First-principles data

Al$_{\mathrm{Hf}}$-N$_{\mathrm{O}}$ in polar orthorhombic hafnia (Pca2$_1$, orthorhombic) (charge +3, spin 1/2, on the O site with 3 Hf at a mean 2.10 Å, about C1 symmetry, nucleus: Hf with 7 O at 2.08 to 2.28 Å, 3.01 Å from the atom with the most spin) was studied in r2SCAN on HSE06 geometries (remark: the electron may be partly the host's own; the isotropic part lacks core polarization), where its isotropic hyperfine coupling constant of ¹⁷⁷Hf equals 6.17 MHz and its ¹⁷⁷Hf anisotropic hyperfine parameter b (A∥ = a + 2b) equals 0.94 MHz.
Within DD-PBE0 on HSE06 geometries, Al$_{\mathrm{Hf}}$-La$_{\mathrm{Hf}}$ in ordered Hf$_{0.5}$Zr$_{0.5}$O$_2$ (Pc, monoclinic) (polar orthorhombic phase, Hf and Zr in alternate (001) planes, charge -1, spin 1/2, about C1 symmetry, nucleus: Hf with 7 O at 2.08 to 2.20 Å, 3.55 Å from the atom with the most spin) (remark: this charge is never the stable one; the isotropic part lacks core polarization) is found to have an isotropic hyperfine coupling constant of ¹⁷⁷Hf of -10.7 MHz and a ¹⁷⁷Hf anisotropic hyperfine parameter b (A∥ = a + 2b) of 0.34 MHz.